Calculated properties

Formula & Space group & Case & Theory & Remark & Transition level ε(−/2−) measured from the VBM [eV] & Transition level ε(−/2−) measured down from the CBM [eV] \\
\hline
CaAg2SiSe4 & I222, orthorhombic & Si_Se & r2SCAN+rVV10 with HSE06 band edges & further charges may be stable & 0.20 & 0.60 \\